Computed values

With DFT-PBEsol, we obtain for the Zr-Co-Ir-In compound Zr₂CoIr₃In₂ (C222, orthorhombic) a DOS near E_F (about ±0.2 eV) of 0.313 states/eV per atom. With DFT-r2SCAN, we obtain for the titanium aluminum silicide TiAlSi (Cmcm, orthorhombic) a density of 3.833 g/cm3, a mean nearest-neighbour (NN) spacing of 2.597 angstrom, a cell parameter a of 3.729 angstrom, a cell length b of 13.14 angstrom, a c-axis length of 3.641 angstrom and an avg. NN distance at the Al site (12 neighbors) of 2.812 angstrom. Calculations on Mg2Cd3Se3S2 (Cm) with DFT-PBEsol yield a ΔE_f of -0.87 eV per atom. With rev-vdW-DF2, we obtain for 2H-tin disulfide (biaxially strained by -4.5% in the (0001) plane) an E_strained − E_unstrained of 47.14 meV per atom and an average in-plane stress (σ_xx + σ_yy)/2 (tensile > 0) of -7.766 GPa. With DFT-r2SCAN, we obtain for the rubidium palladium sulfide Rb₂PdS₂ (Immm, orthorhombic) a calculated bandgap energy of 1.32 eV. Calculations on the Hf-Ir-Pt-Ni compound HfIrPtNi (Pmmm, orthorhombic) with r²SCAN+rVV10 (remark: doubtful: the cells may be in different spin or electronic states, so their differences needn't come from the stated change) yield a DOS near E_F (about ±0.2 eV) of 0.422 states/eV per atom and an average electron speed at the Fermi level of 3.978 10⁵ m/s. Calculations on ordered In₀.₇₅Ga₀.₂₅Se₀.₇₅S₀.₂₅ (R3m, rhombohedral) (+1.5% shear, axes [11̄00] and [0001]) with PBE0 yield a calculated bandgap energy of 1.88 eV. Calculations on Fr2BaCl4 (I4/mmm) (on the lattice of Fr2PbCl4) with BLYP+SOC yield a lowest q = 0 optical phonon frequency ν_opt (minus sign if imaginary) of -26.72 cm^-1. Calculations on the Zr-Fe-Al compound Zr₂Fe₂Al (Immm, orthorhombic) (uniaxially strained by +1.5% along [100]) with HSE12 yield a calculated bandgap energy of 0.00 eV. Calculations on the zirconium indium carbide Zr₂InC (R3m, rhombohedral) with r²SCAN+SOC yield a DOS near E_F (about ±0.2 eV) of 0.255 states/eV per atom and an average electron speed at the Fermi level of 5.912 10⁵ m/s. With DFT-PBEsol, we obtain for ordered Mo₀.₅W₀.₅Ge₂ (Cmmm, orthorhombic) (pressurized to 6 GPa) a lowest q = 0 optical phonon frequency ν_opt (minus sign if imaginary) of 127.8 cm^-1. Calculations on Ba2BN2I (R-3m) with DFT (LDA) yield an effective mass of electrons of 0.36 m_e. Calculations on the cadmium nitride CdN₆ (C2, monoclinic) (uniaxially strained by +1.2% along [100]) with DFT-HSE06 yield a calculated direct band gap of 3.624 eV. Calculations on the cobalt barium iodide CoBa₂I₆ (C2/m, monoclinic) with r²SCAN+rVV10 yield a density of 5.283 g/cm3, a mean nearest-neighbour (NN) spacing of 3.051 angstrom, a cell parameter a of 14.02 angstrom, a cell length b of 4.639 angstrom, a c-axis length of 10.59 angstrom and a conventional unit cell angle β of 92.12 °. With DFT (LDA), we obtain for the calcium gold copper silicide CaAuCuSi₂ (I4̄m2, tetragonal) (cell parameters taken from CaNiCuSi₂) a DOS near E_F (about ±0.2 eV) of 0.259 states/eV per atom. Calculations on the Au-Cu compound AuCu₃ (P6₃/mmc, hexagonal) with DFT-r2SCAN yield a density of 12.36 g/cm3, a mean nearest-neighbour (NN) spacing of 2.576 angstrom, a cell parameter a of 5.294 angstrom, a c-axis length of 4.291 angstrom and an avg. NN distance at the Au site (12 neighbors) of 2.657 angstrom.